First-principles data

Compound, Space group, Case, Theory, Remark, Result
HfZr3Ti2N6, P-3m1, +1% uniaxial strain along [11-20], PBEsol, -, cell volume per atom 11.0 Å3/atom
LaYAl2O6, I-42m, -0.5% biaxial strain in the (001) plane, AM05, doubtful, hole effective mass (harmonic mean over directions) 1.060 m0
Ta2NbTe6, Cm, "+1.5% biaxial strain in the (100) plane, other dimensions held", rev-vdW-DF2, -, N(E) within ~0.2 eV of EF 0.396 states/eV per atom
TiTaCoAl3, Amm2, "+2.25% biaxial strain in the (010) plane, other dimensions held", PBEsol, -, N(E) within ~0.2 eV of EF 0.480 states/eV per atom; strain energy 13.45 meV/atom; mean biaxial stress (tension positive) 6.621 GPa